Calculated properties

formula; space group; system; method; result
Si4C; Imm2; -; r²SCAN+SOC; electronic density of states near the Fermi level (within about 0.4 eV) 0.054 states/eV per atom
LaAuAs; P6_3/mmc; (11-20) face, 8.8 Å thin film; HSE06 hybrid DFT; electronic density of states near the Fermi level (within about 0.2 eV) 0.318 states/eV per atom